Calculated properties

At the N12 level, the (11-20) facet of Co3Cu2Al2 (space group R3m) (5.2 Å thick film) shows a calculated band gap of 0.00 eV.

According to DFT-HSE06, the (010) facet of Zr6IrCu5 (space group Cmmm) (6.8 Å thick film) has a calculated band gap of 0.00 eV.

According to rVV10, a nanosheet of Li2TeCl6 (space group P-31m) (3-layer) has a calculated band gap of 2.68 eV.

According to HSE12s, ZnGaNO (space group Pmc21) has a calculated band gap of 2.92 eV.

At the HISS level, the (100) facet of FeCoPtNi (space group I-4m2) (3.7 Å thick film) shows a calculated band gap of 0.00 eV.

At the DFT-HSE06 level, SrHOBr (space group P63mc) shows a calculated band gap of 5.71 eV.

At the DFT-HSE06 level, the (100) facet of Fe2Ir (space group C2/m) (12.5 Å thick film) shows a calculated band gap of 0.00 eV.

At the DFT-r2SCAN level, VNbO4 (space group Cmm2) shows a calculated band gap of 0.00 eV.